H2* → 2 H* over hfac-covered Rh(111) at an hfac density of 1.9 nm⁻², 1.57 nm² cell, hfac: hexafluoroacetylacetonate by rev-vdW-DF2 → breaking H–H bond length in the transition state 1.18 Å, absolute value of the transition-state imaginary frequency, frozen slab 721 cm-1, transition-state net Bader charge of the adsorbate 0.03 e